Simulation summary

quartz (silica) in #154, P-O pair (P_Si–Oᵢ), defect charge 0, electron spin 1/2, point symmetry ~C2
functional: r2SCAN on HSE06 geometries
net spin on all the O atoms: 1.02 electrons
net spin on all the P atoms: -0.02 electrons
net spin on all the Si atoms: 0.00 electrons

0.25 ML O(hcp)/Ru(0001)-(2×2), surface Ru atom (bonded to 9 Ru, and to F of the adsorbate; 1.2 Å below the adsorbate-free surface's top heavy atom; one of 3 alike) beside reacted CF (split into CO (with O from the slab, on Ru) and F (on Ru)), areal coverage of 0.99 per square nanometer
functional: r2SCAN ΔSCF on r2SCAN+rVV10 geometries
remark: its lab check passed, but had no case like this; other products may be lower
core-level Ru 3d5/2 binding energy (from the Fermi level, calibrated to one measured line): 279.86 eV
core-level Ru 3d5/2 binding-energy shift (relative to the substrate's own line): -0.14 eV
initial-state part of the Ru 3d5/2 shift (relative to the substrate's own line): -0.09 eV
final-state (screening) part of the Ru 3d5/2 shift (relative to the substrate's own line): -0.05 eV

amorphous InGaZnO_x (In/Ga/Zn molar ratio 3/2/1), H atom (of a hydroxyl; nearest O at 0.998 and 1.73 Å; its O has Ga at 2.15 Å (which has 6 O), In at 2.26 Å (5 O), In at 2.40 Å (5 O)) at interstitial H (charge -1; as a hydroxyl; nearest metals Ga at 2.4 Å, Zn at 2.6 Å, In at 2.7 Å, Ga at 2.8 Å and In at 2.9 Å)
functional: r2SCAN
remark: such values missed their lab check, which had only other elements; a learned potential made the glass; it may ionize in a larger cell; metals trap two of the electrons, and in HSE06 such forms are almost never as stable as charge +1
quadrupole coupling C_Q of ²H: 0.200 MHz
field-gradient asymmetry η: 0.01

thermal ALD of Rh on Rh(111) from Rh(CH2CHCHCH2)Cp, then chd, doses: 10 Pa for 2 s then 100 Pa for 10 s, with 5 s purges, chd: 1,3-cyclohexadiene
functional: a mean-field microkinetic model on RPBE//rev-vdW-DF2 (worse than guessing on published processes)
remark: this model missed its lab check; the precursor already loosens a ligand as it lands; the model has no sink for the precursor's carbon, so any that stays limits growth; no growth of Rh, with solid C favoured; that may be false, as this functional puts deposition too far uphill
net Rh growth per cycle (100 °C): 0.00 atoms/nm²
net Rh growth per cycle (200 °C): 0.00 atoms/nm²
net Rh growth per cycle (300 °C): 0.00 atoms/nm²
net Rh growth per cycle (400 °C): 0.00 atoms/nm²